When Zr4C2Te [#166] is calculated with r²SCAN, the unscreened Drude plasma frequency ħω_p is 2.54 eV, the smallest principal Drude plasma energy ħω_p is 1.29 eV, the energy of the lowest-lying plasmon is 18.31 eV, the plasmonic quality factor −ε_1/ε_2 at 633 nm is 0.01, the solar energy absorption of an opaque layer is 50 % and the visible light transmission (VLT) through a 10 nm film is 41 %.
We ran r²SCAN on Ba2RhZn3Ge4 [#115] and found that its unscreened Drude plasma frequency ħω_p is 4.52 eV, its smallest principal Drude plasma energy ħω_p is 2.46 eV, its energy of the lowest-lying plasmon is 12.08 eV, its plasmonic quality factor −ε_1/ε_2 at 633 nm is 0.13, its solar energy absorption of an opaque layer is 40 % and its visible light transmission (VLT) through a 10 nm film is 29 %.
When CaLaPdSn2 [#12] is calculated with r²SCAN, the unscreened Drude plasma frequency ħω_p is 2.72 eV, the smallest principal Drude plasma energy ħω_p is 2.38 eV, the energy of the lowest-lying plasmon is 12.29 eV, the solar energy absorption of an opaque layer is 52 %, the visible light transmission (VLT) through a 10 nm film is 27 % and the width of the hyperbolic region is 0.00 eV.
We ran r2SCAN+rVV10 on C16H4AgCl4N8 [#88] and found that its unscreened Drude plasma frequency ħω_p is 0.86 eV, its smallest principal Drude plasma energy ħω_p is 0.37 eV, its energy of the lowest-lying plasmon is 0.55 eV, its interband absorption edge is 0.58 eV, its transparency window width above the plasmon energy is 0.03 eV and its solar energy absorption of an opaque layer is 82 %.
When VW4Cr3 [P4/mmm] is calculated with r²SCAN, the unscreened Drude plasma frequency ħω_p is 5.35 eV, the smallest principal Drude plasma energy ħω_p is 5.03 eV, the energy of the lowest-lying plasmon is 12.36 eV, the solar energy absorption of an opaque layer is 38 %, the visible light transmission (VLT) through a 10 nm film is 14 % and the width of the hyperbolic region is 0.00 eV.
When Cu11Sb3 [#38] is calculated with r²SCAN, the unscreened Drude plasma frequency ħω_p is 4.69 eV, the smallest principal Drude plasma energy ħω_p is 3.73 eV, the energy of the lowest-lying plasmon is 15.53 eV, the plasmonic quality factor −ε_1/ε_2 at 633 nm is 0.28, the solar energy absorption of an opaque layer is 34 % and the visible light transmission (VLT) through a 10 nm film is 19 %.
When Ni3Zn5 [#65] is calculated with r²SCAN, the unscreened Drude plasma frequency ħω_p is 5.51 eV, the smallest principal Drude plasma energy ħω_p is 4.70 eV, the energy of the lowest-lying plasmon is 13.76 eV, the plasmonic quality factor −ε_1/ε_2 at 633 nm is 0.43, the solar energy absorption of an opaque layer is 37 % and the visible light transmission (VLT) through a 10 nm film is 39 %.
We ran r²SCAN on DyRh2B2C [#139] and found that its unscreened Drude plasma frequency ħω_p is 4.73 eV, its smallest principal Drude plasma energy ħω_p is 4.40 eV, its energy of the lowest-lying plasmon is 14.78 eV, its solar energy absorption of an opaque layer is 45 %, its visible light transmission (VLT) through a 10 nm film is 25 % and its width of the hyperbolic region is 0.00 eV.
When MgAuIn [P-62m] is calculated with r²SCAN, the unscreened Drude plasma frequency ħω_p is 5.91 eV, the smallest principal Drude plasma energy ħω_p is 5.76 eV, the energy of the lowest-lying plasmon is 11.00 eV, the plasmonic quality factor −ε_1/ε_2 at 633 nm is 0.51, the solar energy absorption of an opaque layer is 26 % and the visible light transmission (VLT) through a 10 nm film is 19 %.
We ran r²SCAN on Mg5Bi [#155] and found that its unscreened Drude plasma frequency ħω_p is 5.91 eV, its smallest principal Drude plasma energy ħω_p is 5.70 eV, its energy of the lowest-lying plasmon is 11.48 eV, its plasmonic quality factor −ε_1/ε_2 at 633 nm is 1.5, its solar energy absorption of an opaque layer is 19 % and its visible light transmission (VLT) through a 10 nm film is 17 %.
We ran r²SCAN on Ba2Rh3AuSn4 [#115] and found that its unscreened Drude plasma frequency ħω_p is 3.87 eV, its smallest principal Drude plasma energy ħω_p is 2.23 eV, its energy of the lowest-lying plasmon is 11.23 eV, its plasmonic quality factor −ε_1/ε_2 at 633 nm is 0.60, its solar energy absorption of an opaque layer is 38 % and its visible light transmission (VLT) through a 10 nm film is 41 %.
When Fe3Ir [#10] is calculated with r²SCAN, the unscreened Drude plasma frequency ħω_p is 5.47 eV, the smallest principal Drude plasma energy ħω_p is 5.10 eV, the energy of the lowest-lying plasmon is 14.63 eV, the plasmonic quality factor −ε_1/ε_2 at 633 nm is 0.28, the solar energy absorption of an opaque layer is 36 % and the visible light transmission (VLT) through a 10 nm film is 23 %.